rhombohedral dititanium oxide (Ti2O) in R-3m by r²SCAN -> formation energy per atom -1.84 eV atom⁻¹
cubic Ba3PCl3 in Pm-3m by r2SCAN+D3 -> formation energy per atom -2.39 eV atom⁻¹